Q: What does r²SCAN+D3(BJ) give for ordered InTe₀.₅Se₀.₅ (P3m1, no. 156)?
A: The hole mass (harmonic mean over directions) is 0.170 m_e.

Task: estimate the DFT-PBE result for In₂Ga₂PSb₃ (Pmm2, no. 25).
Answer: lattice constant a 4.400 Å, lattice constant b 4.425 Å, lattice constant c 12.57 Å, density 5.194 g/cm³, mean distance to the nearest neighbour 2.658 Å and mean distance from Sb to its 4 nearest neighbours 2.756 Å

Task: estimate the PBE0 result for Ga2Al2AsSb3 (R3m).
Answer: computed band gap 1.69 eV

Task: estimate the DFT-PBE result for the (010) face of Ge₂N₂O (Cmc2₁, no. 36) (d_slab = 8.8 Å).
Answer: surface energy 1.44 J/m2

Task: estimate the SevenNet-l3i5 (machine-learned potential) result for the (001) face of nickel tungsten oxide (NiWO₄) (P2/c, no. 13) (d_slab = 7.4 Å).
Answer: surface energy 1.25 J/m2

Q: What does rev-vdW-DF2 give for Al₇PAs₆ (R3m, no. 160)?
A: The computed widest gap near the Fermi level is 1.407 eV and the computed gap between filled and empty levels is 1.407 eV.

Task: estimate the HSE06@PBE result for a (100) film of GaAlO3 (about 12 Å thick (on the ordered crystal's own axes), with In for the outermost Al).
Answer: ionization potential 7.77 eV

Q: What does DFT-PBEsol give for palladium platinum germanide (PdPt₃Ge₄) (Pm, no. 6)?
A: The density of states within about 0.4 eV of the Fermi level is 0.271 states/eV per atom and the energy of mixing from PtGe and PdGe in the Pnma structure is -7.543 meV/atom.

Experimentally, GaSe (phase not stated) has an electron affinity of 3.35 eV.
Task: estimate the DFT (r2SCAN) result for a two-dimensional crystal of 3R-GaSe (1 ML).
Answer: electron affinity 3.59 eV

Task: estimate the r²SCAN+rVV10 result for a neutral Sn monovacancy (VSn) in ordered Sn₀.₅Ge₀.₅O₂ (Cmmm, no. 65) (24-atom simulation cell).
Answer: net spin moment of the cell 4 μB and largest spin moment on one atom 0.663 μB

Task: estimate the DFT-PBEsol result for Hf3Ru3BiAs2 (P3).
Answer: density of states within about 0.4 eV of the Fermi level 0.508 states/eV per atom

Q: What does DFT-PBE give for the (11-20) surface of MoP (P-6m2) (6.5 Å film)?
A: The density of states within about 0.2 eV of the Fermi level is 0.779 states/eV per atom.